Calculated properties

At the r2SCAN level, LuIrCoIn (Imm2) shows a V/N of 17 Å³/atom.

According to PBEsol, B2 PdCu has an electronic density of states near the Fermi level (within about 0.2 eV) of 1.003 states/eV per atom, a ⟨vF⟩ of 3.057 10⁵ m/s, a Hill-averaged shear modulus GH of 53.20 GPa, a polycrystalline Young's modulus (Hill) of 145.6 GPa, a single-crystal elastic constant C11 of 208.2 GPa and a single-crystal elastic constant C12 of 172.2 GPa.

According to PBEsol, Y₃CuAl₃Ge₂ (P6̄2m, hexagonal) has a V/N of 19 Å³/atom.

At the r²SCAN+rVV10 level, Ag₃Co₃Se₅S (Cm, monoclinic) shows a V/N of 19 Å³/atom.